* HfWCN (R3m): GGA-PBEsol volume per atom 10.9 Å^3/atom
* Sm3MnAlS7 (P63): GGA-PBE a-axis lattice constant 9.874 Å, lattice constant c 6.149 Å; vs lab value: a = 9.791, c = 6.1 Å